Calculated properties

triclinic Zn₄HgSeTe₄ (space group #1); MS1 (remark: doubtful: it includes the strain energy of another functional's geometry); ΔH_mix relative to Zn₅SeTe₄ (I-4) and Hg₅SeTe₄ (I-4) 5.189 meV/atom